DFT results

TlGaBr₄ (thallium gallium bromide) in P2₁/c was studied in r2SCAN+rVV10, where its energy above the ground-state hull equals 0.0 meV per atom, its energy of cohesion equals 2.88 eV atom⁻¹, its ρ_calc equals 5.04 g/cm³ and its formation energy with SOC equals -0.963 eV atom⁻¹.
Within DFT-r2SCAN, PrRh₂P₂ (praseodymium rhodium phosphide) in P4/nmm is found to have a N_5d(EF) of Pr in states/(eV·Pr atom) of 0.54, a N_4d(EF) of Rh in states/(eV·Rh atom) of 0.54 and a N_3p(EF) of P in states/(eV·P atom) of 0.25.
Within r2SCAN+rVV10 shifted to the HSE06 gap, Rb₃CuHg₂Cl₈ (rubidium copper mercury chloride) in P3̄m1 is found to have a real part of the refractive index at 589 nm with the electric field perpendicular to c of 2.31 and a refractive index for 589 nm light polarised parallel to the c-axis of 2.18.
Fe₈As (iron arsenide) in I4/mmm was studied in DFT-r2SCAN, where its density of states at the Fermi energy equals 0.61 per eV per atom.
intermetallic La₃AgZn in Cmcm was studied in DFT-r2SCAN, where its bulk modulus B equals 37.2 GPa.
Within DFT-r2SCAN, intermetallic TiCu₅Zn₂ in I4/mmm is found to have a λ_dip (reflectance) of 660 nm and a reflectance R(λ_dip) of 51 %.
Within DFT-r2SCAN, Ag₅ScF₈ (silver scandium fluoride) in I4̄ is found to have an energy above the ground-state hull of 16 meV per atom, an energy of cohesion of 3.85 eV atom⁻¹ and a ρ_calc of 6.77 g/cm³.
Within r2SCAN+U, CuCoCrO₄ (copper cobalt chromium oxide) in P4₁22 is found to have a mh (∥ ab) of 4.7 mₑ and a mh* (∥ c) of 6.5 mₑ.
Within DFT-r2SCAN, Zr₄CuSi₄ (zirconium copper silicide) in C2/m is found to have a L* (CIELAB colour) of 76, a CIELAB red-green coordinate a* of 0.00, a CIELAB yellow-blue coordinate b* of 3 and a chroma in the CIE L*a*b* colour space of 3.
Experiment gives CoBr2·6H2O (C2/m) a formation enthalpy of -482.8 kcal/mol for CoBr2(H2O)6 (298 K). Within r2SCAN+U+rVV10, CoBr2·6H2O in C2/m is found to have a formation enthalpy of -1.05 eV atom⁻¹.
AlZnPt₂Co₂Ti₂ in P4̄m2 was studied in DFT-r2SCAN, where its L* (CIELAB colour) equals 77, its CIELAB red-green coordinate a* equals -1, its CIELAB yellow-blue coordinate b* equals -1 and its chroma in the CIE L*a*b* colour space equals 2.
Within DFT-r2SCAN, CaCo2Ge2 in P4/nmm is found to have a formation enthalpy of -0.30 eV atom⁻¹.
ammonium heptafluoroprotactinate in P2₁/c was studied in r2SCAN+rVV10, where its n-type DOS effective mass equals 27 mₑ, its effective density of states for electrons at T = 300 K equals 3.5e+21 cm^-3, its spacing of the two lowest CBs equals 0.00 eV, its hole eff. mass equals 8.4 mₑ, its m*_DOS,h equals 8.1 mₑ and its Nv at 300 K equals 5.8e+20 cm^-3.
Within DFT-r2SCAN, TmAl₃C₃ (thulium aluminum carbide) in P6₃/mmc is found to have a splitting of the top two valence bands of 0.20 eV.
Within DFT-HSE06, silver manganese phosphate in P1̄ is found to have a calculated minimum vertical gap between the valence and conduction bands of 3.32 eV.
intermetallic Y₂Ag₃Sn in Fmmm was studied in DFT-r2SCAN, where its DOS at the Fermi level (SOC included) equals 0.57 per eV per atom.
intermetallic TiRhIrZn in F4̄3m was studied in DFT-r2SCAN, where its L* (CIELAB colour) equals 75, its CIELAB red-green coordinate a* equals 4, its CIELAB yellow-blue coordinate b* equals -2 and its chroma in the CIE L*a*b* colour space equals 5.
Within DFT-HSE06, Rb₂WI₆ (rubidium tungsten iodide) in I4/m is found to have a calculated band gap of 1.05 eV.
C₆H₁₂Br₂N₄NiO₂ in P2₁/c was studied in r2SCAN+rVV10, where its electron effective mass m* equals 17.00 mₑ.
Within r2SCAN+rVV10 shifted to the HSE06 gap, TlZnSbCl6 in P312 is found to have a threshold energy for direct absorption of 1 per micrometer of 3.86 eV, a calculated E_onset − Eg of 0.05 eV, a threshold energy for direct absorption of 10 per micrometer of 4.06 eV, a 589 nm absorption coefficient due to k-conserving transitions of 0.00 per μm and an ideal solar cell efficiency η (thickness L = 0.5 μm, direct absorption) of 0.1 %.
The 119Sn Mössbauer resonance in intermetallic LaY₂Ag₄Sn₄ in Immm was studied in DFT-r2SCAN, where its mean IS (vs. CaSnO₃ or SnO₂) equals 1.76 mm/s.
Within r2SCAN+rVV10, CsCu₃S₂ (cesium copper sulfide) in P3̄m1 is found to have an average Bader charge of Cs of 0.82 e, an average Bader charge of Cu of 0.31 e and an average Bader charge of S of -0.87 e.
Rb₂Eu₂BiSb (rubidium europium bismuth antimonide) in P4mm was studied in r2SCAN+rVV10, where its mh (∥ ab) equals 34 mₑ.
Within DFT-r2SCAN, intermetallic Sc₁₂Co₆Ga in Im3̄ is found to have a Js of 0.029 T and an electron spin polarisation at εF of -36 %.
intermetallic Hf₃NbRh₂ in P4/mmm was studied in DFT-r2SCAN, where its plasma energy equals 4.57 eV, its √⟨v_F²⟩ equals 4.76 ×10⁵ m/s, its bulk resistivity × electron mean free path equals 11.8 ×10⁻¹⁶ Ω m², its lowest plasma frequency ωp equals 2.40 eV, its largest principal plasma frequency equals 5.33 eV and its ρ0λ along the best axis equals 8.69 ×10⁻¹⁶ Ω m².
Within r2SCAN shifted to the HSE06 gap, Tl₃F₄ (thallium fluoride) in R3̄m is found to have a real part of the refractive index at 589 nm with the electric field perpendicular to c of 1.85 and a refractive index for 589 nm light polarised parallel to the c-axis of 1.86.
Within r2SCAN + spin-orbit coupling, C₁₈H₃₄B₂FeN₂ in P1̄ is found to have a spin-orbit-induced spin splitting in the valence band of 0.00 meV, a k-linear spin-splitting coefficient of the valence band of 0.00 eV Å, an energy separation of the spin-split conduction bands of 0.00 meV and a spin-splitting parameter α of the conduction band of 0.00 eV Å.
Within DFT-r2SCAN, Sc5Ir2 in C2/c is found to have a formation enthalpy of -0.74 eV atom⁻¹.
Within r2SCAN+U, PuCe₂O₄Te in P4/mmm is found to have an EFG tensor eigenvalue Vzz for O of -0.75 ×10²¹ V/m², an oxygen electric field gradient (EFG) asymmetry parameter of 0.09, an O NQCC (absolute value) of 0.462 MHz, a highest O NQR frequency of 0.138 MHz, an EFG tensor eigenvalue Vzz for Te of 1.27 ×10²¹ V/m² and a tellurium electric field gradient (EFG) asymmetry parameter of 0.03.
intermetallic CaAg₅Ga₇ in Imm2 was studied in DFT-r2SCAN, where its calculated band gap equals 0.00 eV.
Within r2SCAN+U, monoclinic iron(III) niobate in P2/c is found to have an energy above the ground-state hull of 0.0 meV per atom and a ρ_calc of 5.38 g/cm³.
NpNa₃Ge₂Te₆ in C2/m was studied in r2SCAN+rVV10, where its density of states at the Fermi energy equals 0.37 per eV per atom.